Crystal & Symmetry & Case & Theory & WF [eV] \\
\hline
(10-10)-oriented Mg₅Bi surface & P-62m, #189 & thickness t = 4.8 Å & r2SCAN meta-GGA & 3.63 \\
(111)-oriented Ir₆Al₂B surface & Fm-3m, #225 & thickness t = 9.1 Å & HSE06 hybrid DFT & 5.30 \\
(101)-oriented Hf₃Si₂ surface & P4/mbm, #127 & thickness t = 8.0 Å & HSE06 hybrid DFT & 3.76 \\
(010)-oriented Sc₆IrCo₅ surface & Cmmm, #65 & thickness t = 19.7 Å & GGA-PBEsol & 3.93 \\
Al2GeS & I-42d & (110) surface, 5.9 Å film & r2SCAN meta-GGA & 5.04 \\
(11-20)-oriented TbCuGe surface & P6₃mc, #186 & thickness t = 4.2 Å & GGA-PBEsol & 3.80 \\
(110)-oriented Mn₃Fe₃Ni₄ surface & P4/mmm, #123 & thickness t = 6.9 Å & GGA-PBEsol & 4.63 \\
(001)-oriented Pt₂Ag₃ surface & I4/mmm, #139 & thickness t = 10.3 Å & WC & 4.51 \\